DFT results

Formula	Case	Theory	Remark	Result
amorphous Ga-Zn mixed oxide with a molar Ga-to-Zn ratio of 1:5	O atom (neighbours Ga at 1.88 Å (which has 4 O), Zn at 1.97 Å (4 O), Zn at 2.01 Å (3 O), Zn at 2.03 Å (4 O); 3.19 Å from the defect) at an O vacancy (charge +2; the missing O was bonded to 2 Ga and 1 Zn; nearest metals Zn at 2.3 Å, Ga at 2.9 Å, Ga at 2.9 Å, Zn at 3.0 Å and Zn at 3.2 Å)	LAK ΔSCF on r2SCAN geometries	not checked against measurements; a learned potential made the glass; includes a lasting rearrangement of the glass; without the cell's charged background, about 0.2 eV higher per unit of positive charge	O 1s core-level binding energy shift relative to the O average in the defect-free film 0.44 eV
SiHF3* on Si-terminated HfSi(210) (cell axes b < c < a)	-	RPBE//rev-vdW-DF2	the same calculation in rev-vdW-DF2 missed its lab check; some starts fell apart, so it may be short-lived	ΔE_ads (negative for stable adsorption) -0.32 eV; ΔEf (vs. HF(g), SiH4(g), H2(g)) -3.84 eV